perovskite-type CaTiO3/CaZrO3 superlattice with (110) interfaces, alternating 1 and 1 cation layers, zero stress, P21/c, pseudocubic a ≤ b, monodomain at 0 K, clamped; r²SCAN+rVV10 with PBEsol's Born charges and ε∞ (remark: this method missed its lab check; r2SCAN+rVV10 overestimates undoped CaTiO3's permittivity); permittivity between fields of ±1 MV/cm (normal to the layers): 36.7; polarization induced by 1 MV/cm (normal to the layers): 3.16 μC/cm²; energy density stored at 1 MV/cm (normal to the layers): 1.58 J/cm³
SrHfO3 (perovskite, 8 f.u.) with Er-for-Hf substitution (×2) and O vacancy (×1), most favorable arrangement found, cell and ions relaxed, space group Pm, pseudo-cubic axes with a ≤ b ≤ c, monodomain fixed-strain response at 0 K; r²SCAN+rVV10 with PBEsol's Born charges and ε∞ (remark: not checked against measurements); permittivity between fields of ±1 MV/cm (along a): 29.3; polarization induced by 1 MV/cm (along a): 2.50 μC/cm²; energy density stored at 1 MV/cm (along a): 1.26 J/cm³
perovskite BaTiO3 with 2 Na for Ba and 1 O vacancy in 8 formula units, lowest arrangement found, stress-free, space group Pm, pseudocubic axes a ≤ b ≤ c, single domain at 0 K and fixed strain; LDA (remark: the same calculation in r2SCAN+rVV10 missed its lab check; the cell is polar, so this may be a frozen ferroelectric's response); permittivity between fields of ±1 MV/cm (along a): 166; polarization induced by 1 MV/cm (along a): 14.60 μC/cm²; energy density stored at 1 MV/cm (along a): 5.38 J/cm³
a (001) superlattice of perovskite BaTiO3 and BaZrO3, 2 and 2 cation planes in turn, stress-free, space group Pnc2, pseudocubic axes a ≤ b, single domain at 0 K and fixed strain; LDA (remark: the same calculation in r2SCAN+rVV10 missed its lab check; the cell is polar, so this may be a frozen ferroelectric's response); permittivity between fields of ±1 MV/cm (normal to the layers): 55.2; polarization induced by 1 MV/cm (normal to the layers): 4.80 μC/cm²; energy density stored at 1 MV/cm (normal to the layers): 2.37 J/cm³
rutile-structured TiO2 with Bi-for-Ti and F-for-O substitutions (1 and 1, respectively, per 16-f.u. supercell), most stable configuration found, relaxed to zero stress, Fmm2, undistorted rutile axes a ≤ b, single-domain at 0 K, fixed strain; r²SCAN+rVV10 with PBEsol's Born charges and ε∞ (remark: this method missed its lab check; the rutile cell can't hold a distortion that may lower it; functionals disagree on whether it's polar; the cell is polar, so this may be a frozen ferroelectric's response; undoped rutile TiO2 comes out much too soft); permittivity between fields of ±1 MV/cm (along c): 231; polarization induced by 1 MV/cm (along c): 20.35 μC/cm²; energy density stored at 1 MV/cm (along c): 8.68 J/cm³
V-substituted anatase TiO2 with 4 of the Ti atoms replaced and 1 removed in every 12 formula units, space group P1, lowest-energy configuration sampled, fully relaxed at zero pressure, a ≤ b in the parent anatase frame, single domain, strain held fixed, 0 K; LDA (remark: the same calculation in r2SCAN+rVV10 missed its lab check; the cell is polar, so this may be a frozen ferroelectric's response); permittivity between fields of ±1 MV/cm (along a): 57.1; polarization induced by 1 MV/cm (along a, in the stiffer sense): 4.92 μC/cm²; energy density stored at 1 MV/cm (along a, in the stiffer sense): 2.40 J/cm³; polarization induced by 1 MV/cm (along a, in the softer sense): 5.02 μC/cm²; energy density stored at 1 MV/cm (along a, in the softer sense): 2.46 J/cm³
Sr-substituted rocksalt CaO (2 Sr_Ca per 16-f.u. cell), one quasi-random cell, stress-free, space group Fmmm, pseudocubic axes a ≤ b ≤ c, single domain at 0 K and fixed strain; r²SCAN+rVV10 with PBEsol's Born charges and ε∞ (remark: not checked against measurements); permittivity between fields of ±1 MV/cm (along c): 15.4; polarization induced by 1 MV/cm (along c): 1.27 μC/cm²; energy density stored at 1 MV/cm (along c): 0.64 J/cm³
perovskite BaZrO3 with 1 Zr replaced by Zn and 2 Ba by La in a supercell of 8 formula units, lowest-energy config. found, stress = 0, SG P1, pseudocubic a ≤ b ≤ c, single domain, 0 K, const. strain; LDA (remark: not checked against measurements; the cell is polar, so this may be a frozen ferroelectric's response); permittivity between fields of ±1 MV/cm (along b): 44.6; polarization induced by 1 MV/cm (along b, in the stiffer sense): 3.66 μC/cm²; energy density stored at 1 MV/cm (along b, in the stiffer sense): 1.80 J/cm³; polarization induced by 1 MV/cm (along b, in the softer sense): 4.06 μC/cm²; energy density stored at 1 MV/cm (along b, in the softer sense): 2.07 J/cm³
TiO2:C (rutile, 1 C_Ti in 16 f.u.), stress-free, space group Cm, the ideal rutile cell's axes a ≤ b, single domain at 0 K and fixed strain; LDA (remark: the same calculation in r2SCAN+rVV10 missed its lab check; the cell is polar, so this may be a frozen ferroelectric's response; undoped rutile TiO2 comes out much too soft); permittivity between fields of ±1 MV/cm (along c): 138; polarization induced by 1 MV/cm (along c): 12.16 μC/cm²; energy density stored at 1 MV/cm (along c): 5.69 J/cm³